Relaxed structures from a DFT study of interstitial C near the interface of Al2O3 on 4H-SiC(0001)

They can include metastable forms and reference structures, such as a clean host or a free molecule. Learned potentials proposed many of the starting structures, and made any amorphous part.

A periodic cell (Al50C75H4O81Si75), relaxed in r2SCAN:
285
Lattice="11.0974 0 0 -0.4268 11.0892 0 0.2194 0.2714 24.2736" pbc="T T T"
C 8.135 0.811 0.125
C 0.032 0.122 0.234
C 10.291 3.077 0.237
C 7.289 3.758 0.245
C 4.255 4.437 0.203
C 3.389 7.508 0.236
C 0.412 8.197 0.169
C 5.545 9.636 0.174
C 5.143 1.524 0.322
C 6.441 6.664 0.3
C 8.516 8.909 0.272
C 2.566 10.474 0.263
C 2.183 2.334 0.386
C 1.26 5.216 0.359
C 9.42 5.975 0.43
Si 6.451 0.272 0.8
Si 8.575 2.52 0.803
Si 4.7 6.186 0.778
Si 1.669 6.999 0.847
Si 0.836 9.914 0.823
Si 8.956 10.661 0.785
Si 0.423 1.835 0.887
Si 5.582 3.273 0.855
Si 7.697 5.452 0.935
Si 9.822 7.733 0.895
Si 6.831 8.415 0.865
Si 3.886 9.205 0.878
Si 3.46 1.071 0.978
Si 2.607 4.048 1.007
Si 10.666 4.738 1.044
C 6.437 0.298 2.723
C 8.569 2.523 2.735
C 4.691 6.224 2.718
C 0.876 9.928 2.733
C 8.997 10.673 2.718
C 3.442 1.055 2.822
C 0.462 1.812 2.785
C 5.573 3.268 2.76
C 7.702 5.472 2.811
C 1.714 6.963 2.754
C 9.84 7.715 2.787
C 6.839 8.437 2.763
C 3.853 9.196 2.76
C 2.585 4.024 2.853
C 10.686 4.742 2.878
Si 1.721 0.557 3.398
Si 9.84 1.298 3.38
Si 6.863 2.027 3.365
Si 3.882 2.788 3.431
Si 8.968 4.234 3.436
Si 5.984 4.996 3.392
Si 3.007 5.757 3.413
Si 0.014 6.487 3.428
Si 8.127 7.211 3.401
Si 5.138 7.942 3.372
Si 2.146 8.692 3.378
Si 10.261 9.441 3.377
Si 7.289 10.165 3.365
Si 4.313 10.904 3.397
Si 0.878 3.515 3.459
C 1.732 0.551 5.292
C 9.843 1.299 5.289
C 6.856 2.029 5.277
C 3.876 2.777 5.315
C 0.885 3.513 5.336
C 8.982 4.243 5.324
C 5.993 4.994 5.292
C 3.012 5.742 5.309
C 0.024 6.475 5.316
C 8.136 7.208 5.298
C 5.144 7.941 5.276
C 2.156 8.684 5.279
C 10.269 9.436 5.279
C 7.287 10.164 5.271
C 4.302 10.901 5.288
Si 6.436 0.303 5.901
Si 3.445 1.045 5.906
Si 0.456 1.783 5.921
Si 8.556 2.52 5.923
Si 5.588 3.267 5.918
Si 2.595 4.012 5.935
Si 10.694 4.746 5.939
Si 7.704 5.484 5.924
Si 4.723 6.223 5.921
Si 1.728 6.965 5.928
Si 9.842 7.712 5.916
Si 6.854 8.439 5.901
Si 3.869 9.172 5.899
Si 0.878 9.912 5.903
Si 8.988 10.662 5.901
C 6.43 0.297 7.793
C 3.448 1.045 7.791
C 0.466 1.782 7.808
C 8.554 2.521 7.819
C 5.594 3.266 7.812
C 2.602 4.005 7.826
C 10.7 4.743 7.827
C 7.716 5.486 7.815
C 4.731 6.215 7.809
C 1.73 6.951 7.82
C 9.848 7.711 7.804
C 6.858 8.435 7.793
C 3.871 9.165 7.788
C 0.887 9.903 7.792
C 8.99 10.659 7.792
Si 8.13 0.79 8.43
Si 5.159 1.538 8.417
Si 2.181 2.277 8.435
Si 10.268 3.007 8.427
Si 4.314 4.49 8.45
Si 9.421 5.992 8.446
Si 6.438 6.713 8.447
Si 3.443 7.436 8.424
Si 0.454 8.183 8.448
Si 8.561 8.934 8.429
Si 5.58 9.657 8.423
Si 2.597 10.406 8.399
Si 10.706 11.137 8.403
Si 7.291 3.774 8.467
Si 1.314 5.223 8.462
C 8.117 0.782 10.337
C 5.16 1.538 10.299
C 10.262 2.993 10.311
C 9.439 6.011 10.325
C 6.445 6.714 10.337
C 3.434 7.413 10.307
C 8.559 8.943 10.318
C 5.569 9.645 10.321
C 2.608 10.401 10.284
C 10.719 11.127 10.284
C 2.199 2.273 10.357
C 7.299 3.789 10.399
C 4.322 4.476 10.352
C 1.317 5.201 10.374
C 0.467 8.18 10.374
Si 6.398 0.278 10.932
Si 3.476 1.019 10.909
Si 0.468 1.768 10.861
Si 8.552 2.507 10.91
Si 10.675 4.733 10.941
Si 4.745 6.214 10.939
Si 3.86 9.122 10.875
Si 0.917 9.916 10.891
Si 9.002 10.658 10.898
Si 5.595 3.244 10.977
Si 2.625 4 10.979
Si 7.756 5.546 11.023
Si 1.742 6.918 10.968
Si 9.837 7.733 10.976
Si 6.852 8.435 10.978
H 0.513 1.695 12.345
H 4.711 6.215 12.43
O 10.546 4.678 12.522
O 3.756 9.124 12.519
O 9.15 10.735 12.541
O 6.195 0.273 12.565
O 3.527 0.933 12.614
O 8.495 2.445 12.574
O 5.559 3.086 12.639
O 7.921 5.765 12.648
O 1.826 6.889 12.625
O 9.709 7.946 12.648
O 6.895 8.368 12.599
O 0.994 9.912 12.567
O 2.788 4.008 12.654
Al 4.316 10.636 13.384
Al 8.078 7.401 13.489
Al 9.69 1.069 13.732
Al 3.91 2.79 13.733
Al 9.423 4.04 13.697
Al 2.09 8.412 13.693
Al 10.23 9.488 13.694
Al 6.928 2.295 13.798
Al 1.867 0.223 13.894
Al 2.616 5.368 13.978
O 10.426 2.614 14.148
O 10.749 11.195 14.293
O 8.037 0.884 14.496
O 2.241 1.898 14.539
O 2.794 10.171 14.45
O 7.788 3.732 14.593
O 0.464 8.631 14.631
O 8.534 9.154 14.594
O 5.257 1.853 14.687
O 3.015 7.054 14.69
O 3.99 4.353 14.77
O 5.321 10.064 14.81
Al 7.112 10.335 14.891
O 1.309 4.532 14.996
O 9.807 5.208 15.036
Al 0.785 2.773 15.121
O 7.728 6.865 15.211
Al 8.008 5.131 15.709
Al 0.175 5.502 15.988
Al 3.996 9.582 15.957
Al 8.184 8.326 16.288
Al 5.069 1.424 16.367
Al 4.528 4.423 16.448
O 1.104 6.878 16.515
Al 2.934 7.181 16.465
Al 0.52 8.655 16.465
O 2.402 8.956 16.597
O 7.284 9.904 16.62
O 11.019 2.335 16.652
O 6.323 4.449 16.779
O 3.715 11.114 16.84
O 4.604 8.031 16.895
O 0.375 10.494 16.905
O 9.819 8.274 16.989
O 4.199 2.794 17.135
O 6.612 1.464 17.205
O 8.924 5.083 17.276
O 3.331 5.547 17.258
Al 2.045 10.577 17.615
O 0.381 4.728 17.669
Al 11.143 0.818 17.794
Al 10.143 3.514 17.782
O 7.39 7.492 17.805
Al 6.918 3.124 17.893
O 9.265 0.573 18.044
Al 7.095 11.094 18.022
O 1.976 1.148 18.175
Al 5.741 7.984 18.276
Al 1.961 5.171 18.407
Al 8.545 6.305 18.431
O 8.556 3.028 18.511
O 0.814 8.554 18.493
Al 3.34 2.159 18.551
Al 10.231 8.555 18.713
O 5.807 9.743 18.782
O 10.789 2.379 19.145
O 2.839 9.969 19.083
O 2.438 3.575 19.188
O 6.035 3.577 19.444
O 9.784 7.046 19.428
O 4.605 1.23 19.459
Al 9.057 1.582 19.529
O 5.401 6.586 19.573
O 9.561 9.865 19.635
Al 4.422 10.525 19.581
O 7.278 1.018 19.698
O 1.875 6.379 19.715
Al 2.018 8.411 19.712
O 10.689 10.843 19.651
O 8.034 5.549 19.917
Al 1.1 2.781 20.082
Al 6.373 5.186 20.064
Al 5.916 2.079 20.483
O 3.573 8.24 20.54
O 1.644 1.363 20.988
Al 9.434 6.307 21.038
Al 4.457 6.943 21.144
O 0.681 4.118 21.15
O 9.623 1.241 21.265
O 1.492 9.14 21.335
Al 1.56 5.728 21.397
O 4.602 10.393 21.383
Al 10.754 11.317 21.466
O 4.44 2.562 21.644
O 3.476 5.481 21.642
O 0.03 6.83 21.68
O 7.189 2.41 21.865
O 6.421 5.205 21.893
O 5.789 7.921 21.916
O 9.279 4.701 22.046
O 8.421 7.453 22.016
Al 3.127 9.396 21.971
Al 2.979 1.457 22.148
O 10.227 9.663 22.083
O 7.415 10.331 22.06
Al 8.253 1.002 22.38
Al 0.342 8.429 22.46
Al 5.824 9.661 22.457
Al 7.663 3.994 22.565
Al 3.969 4.059 22.648
Al 8.669 9.16 22.584
Al 10.872 4.107 22.721
Al 6.89 6.811 22.672
O 2.806 10.948 23.013
O 0.53 0.748 23.123
O 3.462 8.02 23.058
O 2.612 2.84 23.196
O 1.22 5.211 23.201
H 5.346 1.792 23.502
H 9.678 6.225 23.619

A periodic cell (Al100C151H8O162Si150, charge +2), relaxed in HSE06:
571
Lattice="10.6706 11.0892 0 -11.5242 11.0892 0 0.2194 0.2714 24.2736" pbc="T T T"
C -3.356 11.884 0.126
C 7.739 11.873 0.148
C -0.79 3.072 0.212
C -3.797 3.748 0.241
C -4.623 6.657 0.249
C 0.424 8.205 0.194
C -5.525 9.629 0.189
C 5.595 9.621 0.177
C -1.207 14.168 0.238
C -4.218 14.832 0.222
C -7.25 15.523 0.171
C 3.843 15.522 0.199
C -5.038 17.739 0.229
C 0.041 0.073 0.274
C 1.276 5.224 0.342
C -7.685 7.51 0.295
C 3.422 7.506 0.261
C -2.432 8.913 0.252
C -8.524 10.475 0.286
C 2.581 10.472 0.268
C -0.377 11.18 0.286
C -6.361 12.603 0.316
C 4.74 12.6 0.329
C 0.034 19.264 0.289
C -2.81 19.985 0.305
C 2.205 2.331 0.359
C -1.651 5.974 0.426
C 1.773 13.418 0.384
C 0.858 16.317 0.391
C -2.065 17.062 0.453
Si -2.503 2.52 0.807
Si -6.368 6.187 0.783
Si 4.729 6.183 0.768
Si 1.69 7.006 0.848
Si -4.214 8.402 0.805
Si 6.894 8.389 0.803
Si 6.046 11.348 0.825
Si -5.049 11.354 0.813
Si -2.927 13.604 0.805
Si -5.928 14.354 0.849
Si 0.449 1.832 0.866
Si -3.377 5.45 0.923
Si -7.186 9.205 0.913
Si 3.915 9.2 0.893
Si -10.227 9.897 0.907
Si 0.864 9.893 0.88
Si -2.104 10.677 0.859
Si 9 10.68 0.885
Si 0.022 12.921 0.902
Si 5.17 14.353 0.865
Si -3.798 16.528 0.919
Si 1.294 18.075 0.936
Si 2.624 4.049 0.991
Si -0.404 4.734 1.045
Si -1.195 7.697 0.983
Si -8.044 12.16 0.987
Si 3.054 12.153 0.989
Si 2.2 15.131 1.022
Si -0.821 15.817 1.081
Si -1.6 18.762 1.053
C -2.506 2.514 2.731
C -6.372 6.22 2.718
C 4.728 6.218 2.7
C -4.201 8.436 2.72
C 6.905 8.43 2.715
C -5.064 11.381 2.728
C 6.033 11.377 2.733
C -2.933 13.605 2.732
C 0.481 1.791 2.764
C 2.607 4.018 2.836
C -3.374 5.467 2.8
C 1.739 6.958 2.756
C -1.226 7.701 2.837
C -7.217 9.199 2.784
C 3.883 9.197 2.766
C -10.194 9.919 2.789
C 0.904 9.919 2.769
C -2.083 10.663 2.755
C 9.014 10.657 2.769
C -8.061 12.141 2.828
C 3.035 12.14 2.831
C 0.054 12.887 2.79
C -5.931 14.352 2.75
C 5.166 14.352 2.763
C -3.799 16.552 2.798
C 1.321 18.042 2.818
C -0.389 4.733 2.874
C 2.181 15.107 2.865
C -0.812 15.822 2.906
C -1.644 18.781 2.884
Si -1.236 1.297 3.397
Si 0.901 3.503 3.449
Si -2.109 4.229 3.434
Si -5.088 4.991 3.398
Si 3.035 5.752 3.404
Si 0.05 6.471 3.45
Si -2.946 7.2 3.411
Si -5.919 7.942 3.368
Si 5.176 7.94 3.352
Si -8.916 8.685 3.43
Si 2.176 8.682 3.397
Si -0.807 9.434 3.415
Si -3.789 10.157 3.381
Si 7.306 10.154 3.385
Si -6.761 10.905 3.417
Si 4.332 10.902 3.413
Si -9.776 11.643 3.421
Si 1.319 11.638 3.421
Si -1.664 12.384 3.402
Si -4.641 13.111 3.369
Si 6.456 13.111 3.372
Si -7.621 13.873 3.431
Si 3.477 13.869 3.446
Si -2.536 15.314 3.445
Si -5.515 16.077 3.389
Si 2.619 16.836 3.444
Si -3.373 18.281 3.423
Si -1.231 20.523 3.438
Si 0.477 14.59 3.48
Si -0.368 17.551 3.496
C -1.234 1.294 5.294
C 0.904 3.501 5.324
C -2.098 4.238 5.316
C 3.036 5.734 5.294
C 0.048 6.464 5.324
C -2.947 7.204 5.301
C -5.927 7.94 5.277
C 5.17 7.941 5.26
C 2.179 8.678 5.289
C -0.807 9.431 5.3
C -3.794 10.155 5.28
C 7.302 10.154 5.279
C -6.777 10.899 5.302
C 4.318 10.898 5.296
C -9.772 11.637 5.306
C 1.325 11.636 5.307
C -1.662 12.383 5.299
C -4.648 13.112 5.275
C 6.448 13.112 5.276
C -7.629 13.86 5.311
C 3.467 13.859 5.325
C -2.524 15.327 5.328
C -5.51 16.078 5.284
C 5.586 16.079 5.294
C 2.614 16.822 5.33
C -3.374 18.29 5.307
C 1.756 19.769 5.317
C -1.232 20.52 5.317
C 0.479 14.591 5.351
C -0.374 17.551 5.361
Si 0.473 1.778 5.931
Si 2.613 4.005 5.926
Si -0.385 4.735 5.935
Si -3.376 5.48 5.924
Si 4.742 6.221 5.911
Si 1.754 6.956 5.929
Si -1.238 7.703 5.922
Si -4.226 8.435 5.922
Si 6.869 8.434 5.913
Si -7.202 9.172 5.928
Si 3.887 9.17 5.908
Si 0.901 9.908 5.924
Si -2.092 10.656 5.918
Si 9.004 10.658 5.919
Si -5.07 11.386 5.914
Si 6.024 11.387 5.909
Si -8.061 12.131 5.922
Si 3.035 12.129 5.926
Si 0.047 12.863 5.943
Si -2.952 13.603 5.931
Si 8.145 13.605 5.925
Si -5.918 14.352 5.915
Si 5.179 14.353 5.924
Si -3.804 16.566 5.928
Si 4.321 17.312 5.938
Si -1.666 18.791 5.939
Si 0.478 21 5.938
Si 2.189 15.092 5.954
Si -0.812 15.822 5.962
Si 1.333 18.046 5.964
C 0.477 1.774 7.812
C 2.613 3.998 7.81
C -0.384 4.732 7.816
C -3.367 5.482 7.806
C 4.742 6.218 7.797
C 1.751 6.944 7.809
C -1.237 7.703 7.799
C -4.23 8.432 7.811
C 6.865 8.434 7.796
C -7.209 9.171 7.822
C 3.878 9.169 7.799
C 0.903 9.898 7.806
C -2.095 10.655 7.802
C 9 10.656 7.802
C -5.08 11.381 7.799
C 6.013 11.383 7.792
C -8.063 12.129 7.804
C 3.034 12.13 7.807
C 0.052 12.861 7.825
C -2.956 13.605 7.818
C 8.139 13.605 7.812
C -5.916 14.354 7.8
C 5.181 14.354 7.81
C 2.187 15.088 7.839
C -0.812 15.823 7.842
C -3.795 16.574 7.81
C 4.32 17.309 7.827
C 1.328 18.036 7.847
C -1.668 18.794 7.814
C 0.479 20.988 7.819
Si -0.819 3 8.425
Si 1.327 5.22 8.443
Si -1.663 5.983 8.435
Si 3.455 7.44 8.427
Si 0.469 8.171 8.441
Si -2.524 8.928 8.435
Si 8.568 8.929 8.434
Si 5.584 9.657 8.431
Si -8.489 10.41 8.447
Si 2.602 10.41 8.438
Si -0.378 11.126 8.43
Si -3.385 11.875 8.437
Si 7.707 11.877 8.429
Si -6.351 12.626 8.416
Si 4.746 12.626 8.421
Si -9.335 13.364 8.436
Si -1.244 14.087 8.439
Si -7.201 15.58 8.428
Si -5.077 17.799 8.439
Si -0.805 22.221 8.421
Si -4.639 6.705 8.461
Si -5.502 9.66 8.462
Si 1.764 13.36 8.453
Si -4.218 14.863 8.453
Si 6.88 14.863 8.456
Si 3.9 15.58 8.453
Si 0.899 16.307 8.477
Si -2.092 17.076 8.454
Si 3.037 18.536 8.463
Si 0.037 19.263 8.46
C -0.832 2.985 10.304
C 1.327 5.199 10.345
C -1.646 5.997 10.306
C 3.44 7.426 10.314
C 0.478 8.154 10.337
C -2.529 8.933 10.313
C 8.555 8.939 10.319
C 5.561 9.645 10.326
C 2.597 10.42 10.341
C -0.374 11.111 10.31
C -3.406 11.872 10.333
C 7.684 11.868 10.326
C -6.353 12.638 10.285
C 4.748 12.634 10.295
C -9.331 13.367 10.348
C -1.254 14.074 10.317
C -7.201 15.572 10.323
C 3.904 15.568 10.35
C -2.082 17.096 10.332
C -5.078 17.801 10.321
C -0.801 22.206 10.299
C -4.632 6.694 10.351
C -5.513 9.654 10.373
C -8.494 10.42 10.351
C 1.772 13.361 10.366
C -4.21 14.887 10.37
C 6.889 14.881 10.373
C 0.895 16.286 10.387
C 3.024 18.529 10.359
C 0.036 19.248 10.36
Si 0.468 1.762 10.877
Si 2.622 4.001 10.937
Si -0.405 4.726 10.92
Si 4.747 6.216 10.92
Si 1.747 6.908 10.95
Si -1.245 7.716 10.949
Si 3.85 9.141 10.903
Si 0.897 9.873 10.941
Si -2.101 10.65 10.9
Si 8.996 10.661 10.877
Si 5.968 11.362 10.945
Si -8.04 12.153 10.941
Si 0.044 12.842 10.895
Si -2.969 13.594 10.89
Si 8.124 13.592 10.887
Si 5.197 14.341 10.941
Si -5.912 14.351 10.917
Si -0.852 15.811 10.949
Si 0.472 20.973 10.931
Si -3.307 5.529 11.033
Si -4.222 8.414 10.997
Si 6.841 8.431 10.966
Si -7.225 9.164 10.954
Si -5.119 11.39 10.965
Si 3.064 12.145 10.952
Si 2.203 15.082 10.963
Si -3.769 16.639 11.011
Si 4.333 17.303 10.951
Si 1.319 18.007 10.97
Si -1.692 18.818 10.979
H 0.481 1.704 12.355
H 4.714 6.201 12.412
H 0.068 12.789 12.369
H 4.296 17.278 12.444
O -0.491 4.68 12.502
O 3.695 9.186 12.549
O -2.013 10.72 12.533
O 9.108 10.753 12.518
O -1.006 15.748 12.53
O 2.776 4.021 12.62
O 1.849 6.854 12.616
O -1.351 7.882 12.605
O -4.179 8.262 12.594
O 6.851 8.348 12.582
O -7.356 9.268 12.606
O 0.873 9.667 12.588
O 5.757 11.327 12.575
O -5.33 11.479 12.6
O -7.897 12.242 12.617
O 3.238 12.211 12.637
O -3.072 13.542 12.555
O 8.025 13.542 12.55
O 5.201 14.23 12.616
O -5.926 14.272 12.589
O 2.38 15.085 12.642
O -3.623 16.862 12.635
O 1.398 17.973 12.632
O 0.428 20.779 12.582
O -3.06 5.661 12.673
O -1.854 19.037 12.662
Al 4.215 10.729 13.389
Al -6.838 10.855 13.454
Al -3.487 18.494 13.474
Al -1.755 4.17 13.611
Al -2.968 7.432 13.555
Al 2.012 8.468 13.647
Al 3.619 13.934 13.597
Al -7.532 13.983 13.558
Al 1.581 19.589 13.645
Al -1.331 20.607 13.621
Al -0.9 9.403 13.681
Al -1.936 12.082 13.748
Al 9.181 12.209 13.684
Al -4.622 13.417 13.706
Al -2.143 15.082 13.675
Al 6.514 13.437 13.804
Al 2.572 5.448 13.902
Al 2.174 16.494 13.919
O -0.765 2.68 14.097
O -1.162 13.646 14.135
O -0.587 11.086 14.401
O 10.521 11.171 14.377
O 2.722 10.128 14.547
O 7.556 12.026 14.501
O -3.324 3.759 14.618
O -2.384 8.909 14.608
O 8.403 9.19 14.588
O -8.385 10.19 14.565
O -3.547 12.107 14.581
O -6.401 13.007 14.618
O -3.781 14.851 14.558
O 3.942 4.399 14.719
O 2.91 7.098 14.715
O 4.822 13.018 14.699
O 3.537 15.453 14.738
O 2.488 18.176 14.7
O -0.009 19.836 14.738
O 0.486 8.707 14.764
O 5.215 10.174 14.846
Al 1.133 11.058 14.82
Al -9.952 11.17 14.835
O 1.64 12.772 14.823
O -9.464 12.887 14.816
O 1.276 4.621 14.949
Al 7.013 10.398 14.858
O 0.873 15.625 14.936
Al 0.713 2.9 14.977
O -1.312 5.258 15.026
Al 0.317 13.879 15.037
O -5.903 10.42 15.072
O -1.73 16.22 15.069
O -3.463 6.828 15.234
O -3.755 17.96 15.219
Al -3.104 5.157 15.713
Al -4.401 11.171 15.748
Al -3.527 16.218 15.684
Al 3.902 9.557 15.948
Al -0.248 16.558 15.946
Al 0.142 5.531 15.985
Al -7.23 9.61 15.995
Al -2.935 8.392 16.211
Al -6.746 12.5 16.252
Al 4.505 12.471 16.32
Al -3.396 19.493 16.253
Al -7.056 15.515 16.396
Al 4.031 15.478 16.421
Al 2.872 7.166 16.475
Al 2.46 18.25 16.456
Al 0.022 19.673 16.532
O -0.139 2.473 16.571
Al 0.408 8.625 16.602
O 7.17 9.995 16.622
O 0.647 10.663 16.573
O -10.371 10.836 16.581
O -0.512 13.478 16.63
O 0.597 17.958 16.581
O 1.015 6.892 16.663
O -5.264 15.501 16.725
O -6.556 8.016 16.828
O 4.581 7.991 16.811
O -8.767 8.902 16.756
O 2.37 8.889 16.806
O 5.809 15.492 16.791
O -3.729 10.023 16.893
O 3.635 11.068 16.919
O -5.085 12.49 16.861
O -7.522 11.102 16.988
O -1.769 19.564 17.041
O -1.381 8.459 17.142
O 3.686 13.854 17.15
O 6.023 12.467 17.235
O -7.41 13.898 17.151
O -2.15 5.133 17.29
O 3.28 5.545 17.266
O -2.667 16.149 17.314
O 2.841 16.623 17.259
Al -0.138 12.005 17.52
Al 0.476 1.176 17.555
O -0.091 15.818 17.619
Al -1.045 3.615 17.737
O 0.365 4.718 17.665
O -3.808 7.47 17.714
Al -4.643 14.063 17.657
Al -1.46 14.645 17.726
Al -9.056 10.481 17.772
Al 2.036 10.463 17.758
Al 6.355 14.153 17.844
O -4.198 18.613 17.758
Al 6.635 10.939 18.104
O -2.97 13.713 18.055
Al -5.463 7.81 18.212
Al 5.65 7.904 18.214
O -2.613 2.886 18.297
O 1.483 12.184 18.288
Al 1.898 5.218 18.412
Al -2.456 6.511 18.356
O 10.142 10.926 18.351
O -9.499 12.243 18.389
Al 1.449 16.273 18.391
Al -2.96 17.503 18.365
O -1.387 11.246 18.527
O 0.224 20 18.546
O 0.595 9.046 18.587
Al 2.843 13.247 18.576
Al -8.127 13.303 18.642
Al -3.969 10.333 18.674
C 8.947 11.124 18.729
O 5.546 9.664 18.806
Al -1.505 20.025 18.842
O -5.543 9.499 18.916
O 8.291 10.046 18.902
Al -1.178 9.077 18.958
O -0.36 2.41 19.091
O 2.402 3.6 19.23
O -0.895 13.747 19.243
O 1.922 14.666 19.193
O -8.391 9.965 19.304
O 2.697 10.022 19.306
O -5.358 14.567 19.335
O -1.286 7.26 19.429
Al -2.341 12.557 19.379
O 5.617 14.663 19.448
O -1.853 18.387 19.416
O 5.392 6.526 19.52
O -4.131 11.93 19.538
O -6.868 12.276 19.486
O 4.076 12.316 19.53
O -5.767 6.541 19.557
O -2.88 9.35 19.603
Al 8.44 12.825 19.599
O 1.712 6.463 19.694
Al -6.794 10.472 19.689
Al 4.281 10.51 19.719
O 6.707 12.124 19.675
O 1.258 17.511 19.684
O -2.994 5.549 19.757
Al 1.798 8.454 19.811
O -3.404 16.581 19.796
Al 1.355 19.499 19.832
Al -4.655 5.209 20.001
Al -5.08 16.22 19.955
Al 1.028 2.831 20.098
Al 0.57 13.953 20.13
Al -5.537 13.137 20.43
Al 5.405 13.202 20.507
O 3.42 8.19 20.571
O -7.805 8.128 20.7
O -1.53 20.869 20.742
Al -1.694 6.323 20.929
Al -2.125 17.383 20.946
O -0.872 9.707 20.974
O 1.084 12.472 21.026
O 0.616 4.174 21.148
Al -6.699 6.925 21.117
Al 4.411 6.921 21.062
O -10.02 12.451 21.053
O -1.904 12.251 21.192
O 9.161 12.354 21.229
O 0.248 15.275 21.224
Al 1.476 5.817 21.415
Al -2.581 9.224 21.406
Al 1.103 16.879 21.427
O 1.384 9.073 21.509
O -6.641 10.329 21.457
O 4.524 10.346 21.464
Al -0.369 11.366 21.497
Al 10.7 11.354 21.471
O 0.828 20.26 21.517
O 3.419 5.487 21.594
O -7.103 13.657 21.586
O 2.989 16.563 21.624
O -0.096 6.847 21.735
O -2.847 7.44 21.705
Al 8.617 9.186 21.679
O 3.97 13.662 21.663
O -0.509 17.944 21.707
O -3.278 18.539 21.686
O -4.662 5.211 21.823
O -4.3 13.451 21.785
O 6.778 13.494 21.836
O -5.083 16.249 21.788
O -5.414 7.912 21.91
O 5.728 7.895 21.857
O -1.875 4.721 22.01
O 7.326 10.347 21.953
O -3.851 10.388 21.955
O -2.281 15.83 22.042
Al 3.028 9.34 22.052
Al -8.138 9.351 22.082
Al -8.523 12.542 22.126
Al 2.52 12.549 22.15
Al -3.255 12.047 22.385
Al 7.808 12.081 22.427
Al -0.015 8.539 22.512
Al -5.364 9.637 22.501
Al 5.766 9.606 22.488
Al -3.869 15.06 22.536
Al -3.46 4.014 22.56
Al -4.223 6.838 22.602
Al -7.585 15.166 22.612
Al -4.668 17.877 22.58
Al -0.284 4.221 22.727
Al 3.497 15.164 22.658
Al -0.308 19.481 22.678
Al -0.685 15.322 22.768
O 2.745 10.97 23.04
O 3.533 8.045 23.118
O -1.749 9.174 23.125
O -8.393 10.973 23.058
O -11.267 11.384 23.13
O -0.028 11.486 23.147
O 2.612 2.819 23.177
O 1.217 5.244 23.199
O -7.667 8.04 23.162
O 2.142 13.927 23.201
O 0.779 16.405 23.244
O -2.035 20.164 23.188
H -6.163 12.871 23.496
H 4.934 12.869 23.51
H -1.389 6.294 23.612
H -1.796 17.383 23.639
